Computed values

Q: What does r2SCAN+rVV10 give for the band of the rock of CH3 bonded to N (mixed with the antisymmetric N-C stretch of CH3 bonded to N; torsion of OH bonded to Si; the 2nd highest in wavenumber of 3 such; 9 modes per cell) at the reacting site after the step Hf-O-H* + Hf(NMe2)4 → Hf-O-Hf(NMe2)3* + HNMe2 (earlier: HfCl4 binds at O-H and loses Cl as HCl, then H2O replaces the grafted group's Cl with OH, releasing HCl (three times)) on hydroxylated α-cristobalite SiO2(101) (single silanols, 4.9 OH/nm²) (cell area 1.6 nm²) (remark: such values missed their lab check in r2SCAN+rVV10; the product may have lower forms)?
A: The intensity-weighted harmonic frequency ΣI_iω_i/ΣI_i is 1136 1/cm and the harmonic frequency with H replaced by D is 936 1/cm.